Calculated properties

According to DFT (PBE), InNiO3 (space group P6_3/mmc) has an energy of formation of -1.13 eV per atom. According to DFT (PBE), CsCl-type LiAg (remark: doubtful) has a mean Fermi velocity of 9.016 10⁵ m/s.